amorphous TiSi2O6, one N2 molecule
functional: PBE0-D3(BJ) on r²SCAN+rVV10 geometries
remark: not checked against measurements; a learned potential made the glass
E_sol (most stable site, vs. free gas, < 0 if bound, median of 5 cells): -0.28 eV

amorphous phase of MgSiO₃, one H2O molecule
functional: r²SCAN on r²SCAN+rVV10 geometries
remark: not checked against measurements; a learned potential made the glass; for the intact gas, which may also react with the glass
E_sol (most stable site, vs. free gas, < 0 if bound, median of 5 cells): -1.23 eV

amorphous phase of GeO₂, one triplet O2 molecule
functional: rev-vdW-DF2 on r²SCAN+rVV10 geometries
remark: not checked against measurements; a learned potential made the glass; the search can miss sites where the gas takes an electron or reacts
E_sol (most stable site, vs. free gas, < 0 if bound, median of 5 cells): -0.22 eV

amorphous phase of GeSe₂, one Xe atom
functional: r²SCAN+rVV10
remark: not checked against measurements; a learned potential made the glass; in some cells counted from a lower form of the glass
E_sol (most stable site, vs. free gas, < 0 if bound, median of 5 cells): -0.17 eV
solution energy E_sol including ZPE at the lowest-energy site (vs. the free gas, negative = bound, median of 5 cells): -0.16 eV